Computed values

With r²SCAN, we obtain for Ca2Pt7InP3 (I-4m2, tetragonal) an unscreened plasma frequency of 2.52 eV, a root-mean-square Fermi velocity of 3.69 ×10⁵ m/s, a bulk resistivity × electron mean free path of 30.1 ×10⁻¹⁶ Ω m², a minimum unscreened plasma frequency of 1.04 eV, a maximum Drude plasma frequency of 3.00 eV and a product of bulk resistivity and mean free path (ρ0λ) along the optimal axis of 21.4 ×10⁻¹⁶ Ω m².

With HSE06, we obtain for Mg3Ti9O20 (P1, triclinic) a computed Eg of 0.8 eV.

Calculations on BaCa2MgTe4 (Cmcm) with r2SCAN+rVV10 yield a hole eff. mass (c direction) of 0.29 mₑ, a hole effective mass along the a axis of 1.4 mₑ and a mh* along b of 1.5 mₑ.

With r²SCAN, we obtain for AgPtBr2F4 (C2/m) an average Ag Bader charge of 0.87 e, an average Pt Bader charge of 1.60 e, an average Br Bader charge of -0.01 e and an average F Bader charge of -0.61 e.

Calculations on ordered Mn3Ge0.5Si0.5 (P4/mmm, tetragonal) with r²SCAN yield a reflectance at 450 nm of 49 %, a reflectance at 550 nm of 53 %, a reflectance at 633 nm of 54 % and a reflectance at 650 nm of 54 %.

Calculations on C5H5CuIN3O (C2/c, monoclinic) with r2SCAN+rVV10 yield a number of electrons in occupied 3d states per Cu atom of 9.8, a centre of gravity of the occupied Cu 3d states with respect to the top of the valence band of -1.70 eV, a number of electrons in occupied 2p states per C atom of 2.3, a centre of gravity of the occupied C 2p states with respect to the top of the valence band of -7.14 eV, a number of electrons in occupied 2p states per O atom of 4.7 and a centre of gravity of the occupied O 2p states with respect to the top of the valence band of -4.70 eV.

With r²SCAN, we obtain for ScPdGe (P-62m, hexagonal) a Pd–Ge nearest-neighbor distance of 2.57 Å and a Sc–Ge nearest-neighbor distance of 2.81 Å.

With r²SCAN, we obtain for Zr6TaZn5 (Immm, orthorhombic) a Fermi-level density of states of 0.96 per eV per atom.

Calculations on CaAu4In2Al (R-3m) with r²SCAN yield an Au–In nearest-neighbor distance of 2.71 Å, an Au–Al nearest-neighbor distance of 2.74 Å and a Ca–Au nearest-neighbor distance of 3.19 Å.

With r²SCAN, we obtain for Ni15AlGe4 (P4/mmm, tetragonal) a computed Eg of 0.0 eV.

Calculations on Rb5KF5 (C2/m, monoclinic) with r2SCAN+rVV10 yield a total magnetic moment per atom of 0.1 μB per atom.

With r²SCAN, we obtain for Pd5CuP (P4/mmm, tetragonal) a number of electrons in occupied 4d states per Pd atom of 9.3, a Pd 4d-band center vs. EF (occupied states) of -2.88 eV, a number of electrons in occupied 3d states per Cu atom of 9.8, a Cu 3d-band center vs. EF (occupied states) of -1.95 eV, a number of electrons in occupied 3p states per P atom of 3.4 and a P 3p-band center vs. EF (occupied states) of -5.51 eV.